DFT results

We ran HSE06 on WCr10 (C2/m) (+0.5% biaxial strain in the (010) plane) and found that its calculated band gap is 0.0 eV.